DFT results

crystal	symmetry	case	method	remark	result
La3CuGeS7	P63, no. 173	Nd_La defect	r2SCAN with HSE06 band edges	further charges may be stable	unpaired electron count excluding 4f shells at charge +1 1; unpaired electron count excluding 4f shells at charge 0 0.00; unpaired electron count excluding 4f shells at charge -2 0.00
PrErH2Cl4	P-6m2	interstitial Er	r2SCAN+rVV10 with HSE06 band edges	further charges may be stable	unpaired electron count excluding 4f shells at charge +3 0.00; unpaired electron count excluding 4f shells at charge +2 1; unpaired electron count excluding 4f shells at charge +1 0.00
TbErAg2Se4	Cmm2, no. 35	V_Er defect	r2SCAN with HSE06 band edges	further charges may be stable	unpaired electron count excluding 4f shells at charge -2 1; unpaired electron count excluding 4f shells at charge -3 0.00
NaW2O5(AsO4)	P212121, no. 19	Pm_Na defect	r2SCAN with HSE06 band edges	further charges may be stable	unpaired electron count excluding 4f shells at charge +2 0.00; unpaired electron count excluding 4f shells at charge +1 1
Nd(IO3)3	P21/c, no. 14	Mg_Nd defect	r2SCAN with HSE06 band edges	further charges may be stable	unpaired electron count excluding 4f shells at charge +2 1; unpaired electron count excluding 4f shells at charge +1 0.00; unpaired electron count excluding 4f shells at charge -1 0.00
AgBiSCl2	Cmcm, no. 63	Sm_Bi defect	r2SCAN with HSE06 band edges	-	unpaired electron count excluding 4f shells at charge +1 1; unpaired electron count excluding 4f shells at charge 0 0.00
SrSnSi3O9	P-6c2, no. 188	Gd_Sr defect	r2SCAN with HSE06 band edges	-	unpaired electron count excluding 4f shells at charge +1 0.00; unpaired electron count excluding 4f shells at charge 0 1; unpaired electron count excluding 4f shells at charge -1 0.00
cubic CsK2Sb	-	Sm_K defect	r2SCAN+rVV10 with HSE06 band edges	further charges may be stable	unpaired electron count excluding 4f shells at charge +2 0.00; unpaired electron count excluding 4f shells at charge +1 1
KH	Fm-3m	Nd on K's site	r2SCAN with HSE06 band edges	-	unpaired electron count excluding 4f shells at charge +2 0.00; unpaired electron count excluding 4f shells at charge +1 1; unpaired electron count excluding 4f shells at charge 0 2; unpaired electron count excluding 4f shells at charge -1 3
L-Mg2NF	-	Gd_Mg defect	r2SCAN with HSE06 band edges	further charges may be stable	unpaired electron count excluding 4f shells at charge +1 0.00; unpaired electron count excluding 4f shells at charge 0 1
scheelite-type ZrGeO4	-	Ho_Zr defect	r2SCAN with HSE06 band edges	further charges may be stable	unpaired electron count excluding 4f shells at charge 0 1; unpaired electron count excluding 4f shells at charge -1 0.00
ordered Hf0.875Ti0.125O2	P1, no. 1	Dy_Hf defect, 1a site at (0.97, 0.99, 0.49)	r2SCAN with HSE06 band edges	-	unpaired electron count excluding 4f shells at charge +1 0.00; unpaired electron count excluding 4f shells at charge 0 1; unpaired electron count excluding 4f shells at charge -1 0.00